* A-La2O3, Al_La–Ge_La complex, q = -1: DFT-r2SCAN (remark: such values missed their lab check, which had only other elements) initial-state La 3d binding-energy shift from the perfect crystal (mean over 2 atoms 3.2 Å from the defect's centre) 0.03 eV, initial-state La 3d binding-energy shift from the perfect crystal (one atom 5.0 Å from the defect's centre) 0.09 eV, initial-state La 3d binding-energy shift from the perfect crystal (mean over 2 atoms 5.9 Å from the defect's centre) -0.41 eV, initial-state La 3d binding-energy shift from the perfect crystal (one atom 6.9 Å from the defect's centre) -0.32 eV